First-principles data

Calculations on ZrC (space group P-6m2) with r2SCAN+rVV10 yield a relative energy (rocksalt phase = 0) of 765.6 meV atom⁻¹.
With r²SCAN, we obtain for MgO (space group Pm-3n) (remark: doubtful: it includes the strain energy of another functional's geometry) a relative energy (rocksalt phase = 0) of 203.1 meV atom⁻¹.
Calculations on CsCl-type AgCl with PET-MAD-S 1.6 (machine-learned potential) yield a relative energy (rocksalt phase = 0) of 118.8 meV atom⁻¹.
Calculations on BaS (space group P6_3/mmc) (hexagonal wurtzite as starting point) with vdW-DF-cx yield a relative energy (rocksalt phase = 0) of 192.0 meV atom⁻¹.
With GFN1-xTB (tight binding), we obtain for PbSe (space group Cmcm) (remark: doubtful: it relaxed to a cell whose proportions differ from the given one's by over 8%) a relative energy (rocksalt phase = 0) of -12.32 meV atom⁻¹.
With AM05, we obtain for GeTe (space group P6_3/mmc) (remark: doubtful: it includes the strain energy of another functional's geometry) a relative energy (rocksalt phase = 0) of 56.63 meV atom⁻¹.
With LAK, we obtain for ScN (space group P-6m2) a relative energy (rocksalt phase = 0) of 545.6 meV atom⁻¹.
With r²SCAN, we obtain for YN (space group P63/mmc) (started as NiAs type) (remark: doubtful: it includes the strain energy of another functional's geometry) a relative energy (rocksalt phase = 0) of 360.2 meV atom⁻¹.
Calculations on VN (space group P6_3mc) with r²SCAN (remark: doubtful: it includes the strain energy of another functional's geometry) yield a relative energy (rocksalt phase = 0) of 183.8 meV atom⁻¹.
With MACE-MPA-0 (machine-learned potential), we obtain for TmSb (space group P63/mmc) a relative energy (rocksalt phase = 0) of 61.76 meV atom⁻¹.
With LDA, we obtain for LiF (space group F-43m) a relative energy (rocksalt phase = 0) of 59.50 meV atom⁻¹.
With AM05, we obtain for B2 LaTe (remark: doubtful: it includes the strain energy of another functional's geometry) a relative energy (rocksalt phase = 0) of 87.93 meV atom⁻¹.
Calculations on SnSe (space group F-43m) with PET-OMAD-S (machine-learned potential) yield a relative energy (rocksalt phase = 0) of 320.2 meV atom⁻¹.
Calculations on alpha-GeSe (space group Pnma) with LDA (remark: doubtful: it includes the strain energy of another functional's geometry) yield a relative energy (rocksalt phase = 0) of 29.97 meV atom⁻¹.
Calculations on KCl (space group F-43m) with PBEsol (remark: doubtful: it includes the strain energy of another functional's geometry) yield a relative energy (rocksalt phase = 0) of 135.1 meV atom⁻¹.
With MACE-MPA-0 (machine-learned potential), we obtain for B2 NaBr a relative energy (rocksalt phase = 0) of 151.4 meV atom⁻¹.